Compound; Space group; Functional; Result; measured
triclinic CoAgBaF6; #1; r²SCAN+U; mass density 5.61 g/cm^3; -
rhombohedral UMgPb2O6; #146; r2SCAN; "mass density 9.05 g/cm^3; E_hull (compound itself excluded from the hull) 41 meV atom⁻¹; cohesive energy per atom 5.40 eV atom⁻¹"; -
cubic Na3H2; #221; r2SCAN; "mass density 1.19 g/cm^3; E_hull (compound itself excluded from the hull) 432 meV atom⁻¹; cohesive energy per atom 1.38 eV atom⁻¹; Fermi-level density of states 0.32 per eV per atom"; -
Sc4ZrRe2C7; Cmmm; r²SCAN+rVV10; "mass density 7.10 g/cm^3; E_hull (compound itself excluded from the hull) 18 meV atom⁻¹; cohesive energy per atom 7.26 eV atom⁻¹; Fermi-level density of states 0.27 per eV per atom"; -
α-Li3BN2; -; r²SCAN+rVV10; "mass density 1.80 g/cm^3; E_hull (compound itself excluded from the hull) -201 meV atom⁻¹; cohesive energy per atom 4.44 eV atom⁻¹"; Li3BN2 (α, tetragonal, P42212): density = 1.75 g/cm³ (experimental density)
monoclinic Sc2Br5Cl; #8; r²SCAN+D4; "mass density 3.60 g/cm^3; E_hull (compound itself excluded from the hull) 3 meV atom⁻¹"; -
tetragonal ReLaSi; #129; PBEsol; "mass density 9.41 g/cm^3; Fermi-level density of states 0.78 per eV per atom"; -
PSBr; Pbcm; rev-vdW-DF2; mass density 2.60 g/cm^3; -
orthorhombic OsMgB4; #65; r2SCAN; "mass density 7.53 g/cm^3; E_hull (compound itself excluded from the hull) 65 meV atom⁻¹; cohesive energy per atom 5.95 eV atom⁻¹; Fermi-level density of states 0.24 per eV per atom"; -
orthorhombic ScSeCl; #59; rev-vdW-DF2; "mass density 3.58 g/cm^3; E_hull (compound itself excluded from the hull) 14 meV atom⁻¹"; -
hexagonal GaCa2Ge3; #194; r2SCAN; "mass density 4.48 g/cm^3; E_hull (compound itself excluded from the hull) 77 meV atom⁻¹; cohesive energy per atom 3.62 eV atom⁻¹; Fermi-level density of states 0.29 per eV per atom"; -
La8Pt3Au3; R32; r2SCAN; "mass density 9.31 g/cm^3; E_hull (compound itself excluded from the hull) 27 meV atom⁻¹; cohesive energy per atom 5.13 eV atom⁻¹; Fermi-level density of states 1.01 per eV per atom"; -
orthorhombic MoThB4; #65; r2SCAN; "mass density 9.02 g/cm^3; E_hull (compound itself excluded from the hull) -18 meV atom⁻¹; cohesive energy per atom 6.66 eV atom⁻¹; Fermi-level density of states 0.33 per eV per atom"; density = 9.05 g/cm³ (X-ray density, X-ray diffraction)
tetragonal Pd2LiH; #139; r2SCAN; "mass density 8.38 g/cm^3; E_hull (compound itself excluded from the hull) 9 meV atom⁻¹; cohesive energy per atom 3.36 eV atom⁻¹; Fermi-level density of states 0.30 per eV per atom"; -
monoclinic Ag2CuK3As2; #12; r2SCAN; "mass density 4.28 g/cm^3; E_hull (compound itself excluded from the hull) -2 meV atom⁻¹; cohesive energy per atom 2.67 eV atom⁻¹"; -
cubic Rh2Sr; #227; r2SCAN; "mass density 8.56 g/cm^3; E_hull (compound itself excluded from the hull) -57 meV atom⁻¹; cohesive energy per atom 4.50 eV atom⁻¹; Fermi-level density of states 0.78 per eV per atom"; density = 8.605 g/cm³ (Cu2Mg type (C15))